Computed values

* In5GaAl2O12 (P1), +2% biaxial strain in the (100) plane: optB88-vdW calculated energy band gap 1.74 eV